Formula  Space group  System  Method  Mean atomic volume [Å^3/atom]
Sc5CuSe6S2  R3m  +0.5% (0001) biaxial strain  r2SCAN meta-GGA  24